Simulation summary

At the PBEsol level, the (110) face of orthorhombic Lu3Ru2Ge3 (space group Cmcm, No. 63) (7.8 Å film) shows a γ_surf of 1.9 J/m².
At the SevenNet-0 (machine-learned potential) level, a Li substitutional on Ni in L12 Ni3Al (1 in 24) shows an energy of substitution of 0.0 eV.
According to PBEsol, Sr2CuO2BrI (space group I4mm) has an atomic volume of 21 Å^3/atom.
According to r²SCAN, a Fe substitutional on Ru in tetragonal NbRu2Cu (space group P4/mmm, No. 123) (1 in 16) has an electron spin polarization in an energy window around E_F of -4.76 %, a total spin moment m_s of the cell of 8.632 Bohr magnetons and a maximum local spin moment of 2.873 Bohr magnetons.
According to WC, the (001) face of monoclinic InGaAl2O6 (space group C2/c, No. 15) (5.2 Å film) has an electron affinity of 5.3 eV.
At the WC level, monoclinic AlGaGe2O7 (space group Cc, No. 9) (remark: doubtful: it includes the strain energy of another functional's geometry) shows a mixing energy relative to Al2Ge2O7 and Ga2Ge2O7 in the C2/c structure of 1.495 meV/atom.
According to PET-OMat-S (machine-learned potential), neutral antisite Ga on the Sb sublattice (site 3 of 3) in trigonal Ga8P3As2Sb3 (space group P3m1, No. 156) (48-atom cell, from the pure elements) has a ΔE_f of 0.6 eV.
At the HISS level, orthorhombic Ag2Cu4BiAsSe8 (space group Amm2, No. 38) shows a mixing energy relative to AgCu2AsSe4 and AgCu2BiSe4 in the I-42m structure of 8.159 meV/atom.